We ran r2SCAN meta-GGA on LaAgTiO4 [P4/nmm] and found that its formation enthalpy is -2.8 eV per atom. We ran r2SCAN meta-GGA on Pr2NiIr [P2_1/m] and found that its mass per unit volume is 9.57 g/cc, its E_compound − E_competing phases is 8 meV/atom and its DOS(EF) is 0.64 per eV per atom. We ran DFT (PBEsol) on a single vanadium impurity atom in Hf24VGe15 [Imm2] (remark: with the V on Hf) and found that its solution energy E_sol of the solute is 0.25 eV, its dopant ΔH_sol at saturation is 0.70 eV, its volume change per dopant atom is -7.3 Å³ and its dopant–vacancy binding energy is 0.11 eV. When a (411)-oriented Th3Ni3As4 surface [I-43d] (spin-unpolarized) is calculated with r2SCAN meta-GGA (remark: may be polar), the surface energy per unit area is 1.6 J/m^2.